According to r2SCAN+rVV10, wurtzite GaN with La on 33.3% of the cation sites ((0001) film at +3% biaxial strain, one quasi-random Ga32La16N48 cell, single domain) (remark: not checked against measurements) has a piezoelectric stress constant e33 of 1.18 C/m2, a piezoelectric stress constant e31 of -0.71 C/m2, a piezoelectric stress constant e15 of -0.53 C/m2 and an effective piezoelectric stress coefficient e31,f of a clamped film of -1.25 C/m2.
According to DFT (LDA), wurtzite AlN with substitutional Si (8.33% of cations) and substitutional C (8.33% of anions) (zero pressure, one Al44Si4C4N44 SQS, single-domain state) (remark: not checked against measurements) has a piezoelectric stress constant e33 of 1.68 C/m2, a piezoelectric stress constant e31 of -0.66 C/m2, a piezoelectric stress constant e15 of -0.34 C/m2 and an effective piezoelectric stress coefficient e31,f of a clamped film of -1.17 C/m2.
At the DFT (LDA) level, Si-substituted wurtzite AlN (cation-site fraction 6.25%) with compensating cation vacancies (cation-site fraction 2.08%) ((0001) layer biaxially strained by -2%, one quasi-random Al44Si3N48 structure, one polar domain) (remark: not checked against measurements) shows a piezoelectric stress constant e33 of 1.31 C/m2, a piezoelectric stress constant e31 of -0.76 C/m2, a piezoelectric stress constant e15 of -0.52 C/m2 and an effective piezoelectric stress coefficient e31,f of a clamped film of -1.11 C/m2.
At the DFT (LDA) level, Ca and Ti co-doped wurtzite GaN (12.5% and 12.5% of cation sites, respectively) (zero pressure, one Ga36Ca6Ti6N48 SQS, single-domain state) (remark: not checked against measurements) shows a piezoelectric stress constant e33 of 1.22 C/m2, a piezoelectric stress constant e31 of -0.41 C/m2, a piezoelectric stress constant e15 of -0.29 C/m2 and an effective piezoelectric stress coefficient e31,f of a clamped film of -0.92 C/m2.
According to DFT (r2SCAN), w-ZnO:Be with Be at 4.17% of cation sites (zero pressure, one Zn46Be2O48 SQS, single-domain state) (remark: not checked against measurements) has a piezoelectric stress constant e33 of 1.24 C/m2, a piezoelectric stress constant e31 of -0.63 C/m2, a piezoelectric stress constant e15 of -0.49 C/m2 and an effective piezoelectric stress coefficient e31,f of a clamped film of -1.24 C/m2.
According to r2SCAN+rVV10, polar orthorhombic (Pca21) HfO2 with Ni on 9.38% of the cation sites and compensating vacancies on 4.69% of the O sites (unstressed, one Hf29Ni3O61 special quasi-random structure, single-domain, long axis labelled 1, positive 3 along the polarization relative to the fluorite parent phase) (remark: not checked against measurements) has a piezoelectric stress constant e33 of -1.01 C/m2, a piezoelectric stress constant e31 of -0.50 C/m2, a piezoelectric stress constant e32 of -0.87 C/m2, a piezoelectric stress constant e15 of 0.04 C/m2 and a piezoelectric stress constant e24 of 0.83 C/m2.
At the DFT (r2SCAN) level, the polar Pca2₁ phase of Hf0.5Zr0.5O2 with 18.8 cat.% Ti (unstressed, one Hf13Zr13Ti6O64 special quasi-random structure, single-domain, long axis labelled 1, positive 3 along the polarization relative to the fluorite parent phase) (remark: not checked against measurements) shows a piezoelectric stress constant e33 of -2.50 C/m2, a piezoelectric stress constant e31 of -4.68 C/m2, a piezoelectric stress constant e32 of -2.87 C/m2, a piezoelectric stress constant e15 of -0.90 C/m2 and a piezoelectric stress constant e24 of 0.49 C/m2.
According to DFT-PBEsol, w-Al0.67Sc0.33N:B with B at 8.33% of cation sites ((0001) layer biaxially strained by +1%, one quasi-random Al28Sc16B4N48 structure, one polar domain) (remark: not checked against measurements) has a piezoelectric stress constant e33 of 2.86 C/m2, a piezoelectric stress constant e31 of -0.81 C/m2, a piezoelectric stress constant e15 of -0.19 C/m2 and an effective piezoelectric stress coefficient e31,f of a clamped film of -3.07 C/m2.
At the DFT (LDA) level, Be and Si co-doped wurtzite AlN (16.7% and 16.7% of cation sites, respectively) (zero pressure, one Al32Be8Si8N48 SQS, single-domain state) (remark: not checked against measurements) shows a piezoelectric stress constant e33 of 1.48 C/m2, a piezoelectric stress constant e31 of -0.50 C/m2, a piezoelectric stress constant e15 of -0.27 C/m2 and an effective piezoelectric stress coefficient e31,f of a clamped film of -0.93 C/m2.
At the DFT (LDA) level, w-Al0.75Sc0.25N:Y with Y at 8.33% of cation sites ((0001) layer biaxially strained by +2%, one quasi-random Al32Sc12Y4N48 structure, one polar domain) (remark: not checked against measurements) shows a piezoelectric stress constant e33 of 3.30 C/m2, a piezoelectric stress constant e31 of -0.80 C/m2, a piezoelectric stress constant e15 of -0.19 C/m2 and an effective piezoelectric stress coefficient e31,f of a clamped film of -3.41 C/m2.
At the DFT-PBEsol level, w-ZnO:Mg with Mg at 50% of cation sites ((0001) layer biaxially strained by +3%, one quasi-random Zn24Mg24O48 structure, one polar domain) (remark: not checked against measurements) shows a piezoelectric stress constant e33 of 2.43 C/m2, a piezoelectric stress constant e31 of -0.58 C/m2, a piezoelectric stress constant e15 of -0.31 C/m2 and an effective piezoelectric stress coefficient e31,f of a clamped film of -3.38 C/m2.
According to DFT (LDA), w-GaN:Yb with Yb at 4.17% of cation sites (zero pressure, one Ga46Yb2N48 SQS, single-domain state) (remark: not checked against measurements) has a piezoelectric stress constant e33 of 0.91 C/m2, a piezoelectric stress constant e31 of -0.48 C/m2, a piezoelectric stress constant e15 of -0.33 C/m2 and an effective piezoelectric stress coefficient e31,f of a clamped film of -0.74 C/m2.
At the DFT (r2SCAN) level, polar orthorhombic (Pca21) HfO2 with Si on 3.12% of the cation sites and Ti on 3.12% of the cation sites (stress-free, one quasi-random Hf30SiTiO64 cell, single domain, axis 1 the long one and 3 along the polarization as counted from fluorite) (remark: not checked against measurements) shows a piezoelectric stress constant e33 of -1.76 C/m2, a piezoelectric stress constant e31 of -2.99 C/m2, a piezoelectric stress constant e32 of -1.82 C/m2, a piezoelectric stress constant e15 of -0.64 C/m2 and a piezoelectric stress constant e24 of 0.67 C/m2.
According to DFT (LDA), polar orthorhombic (Pca21) HfO2 with Y on 6.25% of the cation sites and compensating vacancies on 1.56% of the O sites (single-domain (001) epitaxial film at +3% in-plane biaxial strain, single Hf30Y2O63 SQS, 1 ∥ long axis, 3 ∥ polarization defined relative to the fluorite phase) (remark: not checked against measurements) has a piezoelectric stress constant e33 of -2.27 C/m2, a piezoelectric stress constant e31 of -2.96 C/m2, a piezoelectric stress constant e32 of -1.86 C/m2, a piezoelectric stress constant e15 of -0.61 C/m2 and a piezoelectric stress constant e24 of 0.38 C/m2.
According to DFT (r2SCAN), polar orthorhombic (Pca21) Hf0.5Zr0.5O2 with Te on 3.12% of the cation sites (stress-free, one quasi-random Zr16Hf15TeO64 cell, single domain, axis 1 the long one and 3 along the polarization as counted from fluorite) (remark: not checked against measurements) has a piezoelectric stress constant e33 of -1.20 C/m2, a piezoelectric stress constant e31 of -1.85 C/m2, a piezoelectric stress constant e32 of -1.51 C/m2, a piezoelectric stress constant e15 of -0.31 C/m2 and a piezoelectric stress constant e24 of 0.67 C/m2.
At the DFT-PBEsol level, polar orthorhombic (Pca21) Hf0.5Zr0.5O2 with Ba on 3.12% of the cation sites and compensating vacancies on 1.56% of the O sites (single-domain (111) epitaxial film at +3% in-plane biaxial strain, single Zr16Hf15BaO63 SQS, 1 ∥ long axis, 3 ∥ polarization defined relative to the fluorite phase) (remark: not checked against measurements; functionals disagree widely) shows a piezoelectric stress constant e33 of -1.78 C/m2.